Calculated properties

- Pt3Mg2O8 (C2/m, monoclinic), Dy replacing Pt, 4h site at (0, 0.25, 0.5), in equilibrium with the host's decomposition products: r²SCAN with HSE06 band edges (remark: further charges may be stable) defect formation energy at the valence band maximum (q = 0) 2.48 eV, defect formation energy at the valence band maximum (q = -1) 3.06 eV
- Mg₂GaSbN₄(001) surface (Pmn2₁), terminated by half a plane of N, with Mg₂GaSb beneath: r2SCAN meta-GGA mean surface excess energy per unit area 1.60 J/m², mean direction-averaged surface stress (tensile positive) -0.5 N/m
- ordered Hf₀.₅Zr₀.₅O₂ (Pc), nearest-neighbor Ga_{Hf}–Ta_{Hf} pair, compositionally ordered alloy: HSE06 hybrid DFT total magnetization for charge state q = +1 1 μB, total magnetization for charge state q = 0 0 μB, total magnetization for charge state q = -1 1 μB, total magnetization for charge state q = -2 0 μB
- BaRuZn₂Ga(100) surface (P4/mmm), terminated by half a plane of BaZn, with RuZnGa beneath: r2SCAN meta-GGA tensile surface stress τ averaged over in-plane directions 1.2 N/m
- LuAG (Lu₃Al₅O₁₂), v_{O}[0] center, O-rich conditions: r2SCAN meta-GGA unrelaxed defect formation energy 7.11 eV, change in net magnetic moment 0.0 μB
- Ta₃Ni₂Si(100) surface (Fd-3m), terminated by half a plane of Si, with 2 Ni beneath: r2SCAN meta-GGA electron work function 4.80 eV
- ordered GeSe₀.₅S₀.₅(001) surface (P2₁/m), Ge-terminated, with S beneath, from the bulk band edges: HSE06 hybrid DFT electron affinity χ 3.47 eV
- FeP₃O₁₁(11-1) surface (C2/c), O-terminated, with half a plane of O, O, P, half a plane of O, O, O and P beneath, from the bulk band edges: r²SCAN+U E_vac − E_VBM 9.71 eV
- Tl₂PtCl₆(110) surface (Fm-3m), terminated by 2 Cl, with Tl₂PtCl₂ beneath, from the bulk band edges: r²SCAN+rVV10 E_vac − E_VBM 7.32 eV
- KSnO(PO4) (Pna21), O vacancy, site 4a at 0.24 0.54 0.68, in the growth that favours it most: r²SCAN with HSE06 band edges defect formation energy with E_F halfway between the VBM and CBM 0.93 eV
- cubic YOF(110) surface (F-43m), terminated by half a plane of YOF, with YOF beneath, from the bulk band edges: HSE06 hybrid DFT electron affinity χ -0.50 eV
- Si3N4, S migration by the interstitial mechanism, β-phase, charge 0: RPA+ on r²SCAN's orbitals (remark: this method missed its lab check) ΔE_m ([0 0 1] direction) 0.69 eV
- AgGaSe₂(110) surface (Pmn2₁), Ag-terminated, with Se beneath: r²SCAN+rVV10 perpendicular relaxation of the outermost silver atoms away from the slab's central plane -1.26 Å
- BiNiTeO₆ (P-31c): r²SCAN+U unsigned on-site spin magnetic moment (Ni, w/ SOC) 1.37 μB, total spin magnetic moment with spin-orbit coupling 1.00 μB per formula unit
- chalcopyrite GaSb₀.₅As₀.₅(110) surface, Ga-terminated, with SbAs beneath, from the bulk band edges: r²SCAN+rVV10 electron affinity χ 4.16 eV
- ordered Ba₁.₅Sr₁.₅SbN (P6₃/mmc), O_{Sb} center, Wyckoff site 2a, (x, y, z) = (0, 0, 0), atomic chemical potentials minimizing the defect formation energy: r²SCAN+rVV10 with HSE06 band edges defect formation energy with E_F halfway between the VBM and CBM 2.10 eV